According to DD-r2SCAN, Re replacing Sn in tetragonal rutile tin dioxide (lowest-energy structure taken separately for each charge) (remark: the supercell may bias an open shell's anisotropy; not checked against measurements) has a biaxial strain coefficient of the formation energy ((001) plane, tensile strain positive) in charge state +1, Fermi energy at the valence-band maximum of 85 meV/% and a dE_f/dε (uniaxial stress ∥ [100], tensile ε > 0, q = +1, EF = E_VBM) of 17 meV/%.
According to HSE, the N-Nb pair (N_i–Nb_Hf) in monoclinic hafnium oxide (lowest-energy structure taken separately for each charge) (remark: the pair may not be bound; the supercell may bias an open shell's anisotropy; not checked against measurements) has a biaxial strain coefficient of the formation energy ((001) plane, tensile strain positive) in charge state +3, Fermi energy at the valence-band maximum of -8 meV/% and a dE_f/dε (uniaxial stress ∥ [100], tensile ε > 0, q = +3, EF = E_VBM) of 69 meV/%.
At the DD-r2SCAN level, Ca on Ga's site next to Mg on Ga's site in β-Ga2O3 (C2/m) (in its lowest form at each charge) (remark: the pair may not be bound; the supercell may bias an open shell's anisotropy; not checked against measurements) shows a biaxial strain coefficient of the formation energy ((001) plane, tensile strain positive) in charge state -1, Fermi energy at the valence-band maximum of -326 meV/% and a dE_f/dε (uniaxial stress ∥ [100], tensile ε > 0, q = -1, EF = E_VBM) of -71 meV/%.
At the HSE level, the Ti-La pair (Ti_Hf–La_Hf) in hafnon (hafnium silicate) (lowest-energy structure taken separately for each charge) (remark: the supercell may bias an open shell's anisotropy; not checked against measurements) shows a slope of the defect formation energy versus biaxial strain in the (001) plane (tensile positive) for charge state 0 of -182 meV/%, a minimum ∂E_form/∂ε over orientations, uniaxial tension along [100] with lateral relaxation, charge state 0 of -110 meV/% and a maximum ∂E_form/∂ε over orientations, uniaxial tension along [100] with lateral relaxation, charge state 0 of -62 meV/%.
According to DD-r2SCAN, C on O's site next to Sr on Hf's site in HfZrO4 (Pc) (an ordered alloy, in its lowest form at each charge) (remark: the supercell may bias an open shell's anisotropy; not checked against measurements) has a biaxial strain coefficient of the formation energy ((001) plane, tensile strain positive) in charge state -1, Fermi energy at the valence-band maximum of -247 meV/% and a dE_f/dε (uniaxial stress ∥ [100], tensile ε > 0, q = -1, EF = E_VBM) of -82 meV/%.
According to HSE, the Sn-S pair (Sn_Si–S_O) in alpha-quartz silica (lowest-energy structure taken separately for each charge) (remark: the supercell may bias an open shell's anisotropy; not checked against measurements) has a biaxial strain coefficient of the formation energy ((001) plane, tensile strain positive) in charge state -1, Fermi energy at the valence-band maximum of -181 meV/%, a lowest slope of formation energy vs. tensile strain among defect orientations, uniaxial stress along [100], charge -1, Fermi level at the valence band maximum of -114 meV/% and a formation energy change per unit tensile strain under [100] uniaxial stress, highest value over orientations, q = -1, EF at the valence band maximum of -45 meV/%.
According to r²SCAN, the N-Mg pair (N_O–Mg_In) in c-indium oxide (lowest-energy structure taken separately for each charge) (remark: the supercell may bias an open shell's anisotropy; not checked against measurements) has a min. slope of formation energy vs. (001) biaxial tensile strain across orientational variants of the defect, q = +2, EF = VBM of -75 meV/%, a maximum dE_f/dε over defect orientations for biaxial tensile strain in the (001) plane, q = +2, EF at the VBM of 11 meV/%, a lowest slope of formation energy vs. tensile strain among defect orientations, uniaxial stress along [110], charge +2, Fermi level at the valence band maximum of -32 meV/% and a formation energy change per unit tensile strain under [110] uniaxial stress, highest value over orientations, q = +2, EF at the valence band maximum of 25 meV/%.
At the DD-r2SCAN level, the Zn-La pair (Zn_Al–La_Al) in sapphire (alumina) (lowest-energy structure taken separately for each charge) (remark: the supercell may bias an open shell's anisotropy; not checked against measurements) shows a slope of the defect formation energy versus biaxial strain in the (001) plane (tensile positive) for charge state 0 of -744 meV/%, a minimum ∂E_form/∂ε over orientations, uniaxial tension along [100] with lateral relaxation, charge state 0 of -324 meV/% and a maximum ∂E_form/∂ε over orientations, uniaxial tension along [100] with lateral relaxation, charge state 0 of -222 meV/%.
According to r²SCAN, interstitial Fe in β-Si3N4 (P63/m) (in its lowest form at each charge) (remark: the supercell may bias an open shell's anisotropy; not checked against measurements) has a biaxial strain coefficient of the formation energy ((001) plane, tensile strain positive) in charge state +2, Fermi energy at the valence-band maximum of -78 meV/%, a lowest slope of formation energy vs. tensile strain among defect orientations, uniaxial stress along [100], charge +2, Fermi level at the valence band maximum of -30 meV/% and a formation energy change per unit tensile strain under [100] uniaxial stress, highest value over orientations, q = +2, EF at the valence band maximum of -12 meV/%.